amorphous SiO2 with a surface OH density of 4.1 nm⁻², band of the Si-O stretch of OH bonded to Si (the 3rd highest in wavenumber of 3 such; one mode per cell) at the reacting site after the step (O)2Hf(NEtMe)2* + H2O → (O)2Hf(NEtMe)(OH)* + HNEtMe (earlier: Hf(NEtMe)4 binds at O-H and loses NEtMe as HNEtMe, then the grafted group loses NEtMe as HNEtMe to another O-H), lateral cell size 1.5 nm²
functional: rev-vdW-DF2
remark: such values missed their lab check in r2SCAN+rVV10; one small patch, and a learned potential made the glass; the product may have lower forms
harmonic frequency: 876 1/cm

bare Ni(111), ordered monolayer of the alkyne C14H26 (R-C≡CH → RCC* + ½ H2, R = dodecyl), 4.81 molecules per nm², 1 per cell
functional: BEEF-vdW on rev-vdW-DF2 geometries
remark: not checked against measurements; uncertain by about 0.2 μB
adsorption-induced change in the spin magnetic moment of the ferromagnetic slab: -1.2 μB per molecule

4H-SiC, defect pair of vanadium incorporated on the Si sublattice and a C interstitial, 4H polytype, charge +2, Cs symmetry, local vibrational mode: the 3rd highest of 3 found about its light atoms, mostly of atoms other than the defect's C, in a phonon gap
functional: DFT-r2SCAN
remark: its lab check passed, but had no case like this; further local modes may be missing
harmonic vibrational frequency: 646 1/cm
harmonic frequency with ¹³C substituted for ¹²C at the defect C atom: 645 1/cm

HfN [Fm-3m], In incorporated on the Hf sublattice, Δμ_i ≤ 0 and vacancy E_f ≥ 0 as the only bounds on the rich limits, no limits from other compounds
functional: optB86b-vdW on r2SCAN geometries
remark: not checked against measurements
dissolution energy of In from bulk In (Hf-rich): 5.00 eV
dissolution energy of In from bulk In (N-rich): 3.34 eV

interstitial Si near the interface of SiO2 on Si(001) (model 3), d = 5.4 Å into Si from interface 1, 4-fold Si coordination for q = +2, 4-fold for q = -1
functional: HISS
remark: one site in one model; a metastable level in HSE06; the defect moves or rebonds away from this site; its depth differs with its charge; the same calculation in HSE06 missed its lab check
E(+1/0) − E_V, with E_V of Si: 0.66 eV

HfSiO4 with an amorphous structure, reaction Si-O + CH3OH → Si-OCH3 + H-O of one molecule with one Si-O bond, attack on Si bonded to 4 O, cleaving one typical 1.62 Å bond to O that bridges 2 Si at 133°
functional: transition-state theory on r2SCAN+rVV10
remark: not checked against measurements; a learned potential made the glass; the search is unsure in glasses with a metal; no tunnelling or back reaction
log10 rate coefficient (s⁻¹, molecule already at the bond, 400 °C): 7.8
decadic logarithm of the rate in s⁻¹, normalised per bond, with the dissolved molecules in equilibrium with 1 bar of gas at 400 °C: -10.5
log10 rate coefficient (s⁻¹, molecule already at the bond, 900 °C): 10.0
decadic logarithm of the rate in s⁻¹, normalised per bond, with the dissolved molecules in equilibrium with 1 bar of gas at 900 °C: -4.7

amorphous HfO2 with a surface OH density of 6.7 nm⁻², band of the Hf-O stretch of OH bonded to Hf (mixed with the bend of OH bonded to Hf; 2 modes per cell) at the reacting site before the step O-H* + HfCl4 → O-HfCl3* + HCl, lateral cell size 1.2 nm²
functional: r2SCAN+rVV10
remark: such values missed their lab check in r2SCAN+rVV10; one small patch, and a learned potential made the glass
lowest harmonic frequency in the band: 543 1/cm
max. harmonic freq. in the band: 575 1/cm

hexagonal La2O3 [P-3m1], Zr on La's site next to a vacancy of La, charge -2, atom: Zr with 5 O at 2.00 to 2.17 Å, part of the defect
functional: HSE06 ΔSCF on r2SCAN geometries
remark: such values missed their lab check, which had only other elements
Zr 3d core-level binding energy shift relative to substitutional Zr on the La site in charge state +1: -0.60 eV

gaseous MoO2(acac)2, name: bis(acetylacetonato)dioxomolybdenum
functional: binary-encounter-Bethe (BEB) theory on G0W0 levels//ωB97X-D3(BJ)
remark: not checked against measurements
10 eV total electron ionisation (EI) cross-section: 0.266 Å²
12 eV total electron ionisation (EI) cross-section: 1.39 Å²
15 eV total electron ionisation (EI) cross-section: 4.52 Å²
20 eV total electron ionisation (EI) cross-section: 12.5 Å²
30 eV total electron ionisation (EI) cross-section: 24.7 Å²
50 eV total electron ionisation (EI) cross-section: 35.7 Å²

a single Pb adatom on bare InP(110)
functional: r2SCAN+rVV10
remark: this method missed its lab check on metal adatoms
adatom adsorption energy, E_ads = E(slab+atom) − E(slab) − E(atom): -2.560 eV

Zn-Ti codoped zincblende Al0.67Sc0.33N with 2.08% and 2.08% of the cations replaced, respectively, fully relaxed, single Al30Sc16TiZnN48 SQS
functional: r2SCAN+rVV10
CN_eff(Ti): 4.0
mean bond length around Ti: 1.929 Å
CN_eff(N): 3.8
mean bond length around N: 1.952 Å

Co [P6_3/mmc], oxygen atoms inserted at random interstitial positions, c = 3.1/100 per lattice site, FM starting guess
functional: DFT-PBEsol
average magnitude of the atomic magnetic moments: 1.54 Bohr magnetons
max. abs. site magnetic moment: 1.68 Bohr magnetons